SnZnCu₂TeSe₃ (Cm)
functional: DFT-HSE06
computed minimum direct band gap: 0.50 eV
computed band gap with SOC: 0.41 eV

TiTl₂O₃ (Pnma)
functional: DFT-HSE06
cell volume per atom: 20.0 Å3/atom

Cd₁₅CaSe₁₆ (Im3̄m)
functional: B3LYP
computed band gap: 0.52 eV

YbZn2As2 (P-3m1)
functional: DFT-r2SCAN
cell volume per atom: 20.3 Å3/atom

MgCs₂Cl₄ (I4/mmm), no spin
functional: DFT-r2SCAN
computed band gap: 5.64 eV

Mo₃W₂Si₃ (Ibam)
functional: DFT-PBEsol
K_0: 269 GPa

Pd₃IrLa₂Ge₄ (P4̄m2)
functional: DFT-r2SCAN
K_0: 118 GPa

aragonite-type lanthanum borate (1 0 1) surface
functional: HSE06, as a correction to r2SCAN
HSE06 electron affinity: -0.05 eV
ionisation energy calculated with HSE06: 6.62 eV

Ca5MgO6 (C2/m), (131) surface
functional: DFT-r2SCAN
adsorption energy E_ads of NH₃ on a surface metal or metalloid cation: -0.53 eV

Mg₅SeS₄ (I4/mmm)
functional: DFT-HSE06
computed minimum direct band gap: 3.68 eV
computed band gap with SOC: 3.45 eV

GaSi₃C₃N (Pm), Seᵢ
functional: DFT-r2SCAN
remark: with the framework broken
Se–host binding energy for a single guest atom: -8.72 eV

VMg₂O₄ (I4/mmm)
functional: r2SCAN+U
remark: the magnetic order is undecided
largest atomic magnetic moment: 0.75 μB
spontaneous magnetization: 0.00 T

CuGeAsSe (R3m)
functional: HSE06+D3
enthalpy of formation: -0.18 eV per atom

B20 osmium monosilicide (1 1 0) surface
functional: DFT-r2SCAN
surface energy: 2.41 J/m²

Ir₂Ti₆CoSr₇O₂₄ (P1)
functional: DFT-HSE06
remark: the magnetic order is undecided
magnetization M: 0.03 Bohr magnetons per atom

thorium germanate (I4₁/amd)
functional: derived from HSE06, and from the study of self-trapping (r2SCAN, with the carrier's self-interaction removed), with any spin-orbit correction
computed electron polaron level relative to the valence band maximum, with any spin-orbit correction to E_g: 3.40 eV